Computed values

With r²SCAN+rVV10 with HSE06 band edges, we obtain for rhombohedral KHoS2(10-14)/cubic PbS(110) (remark: 4f levels left out; this method missed its lab check) a CBM of the film relative to the substrate of 1.76 eV.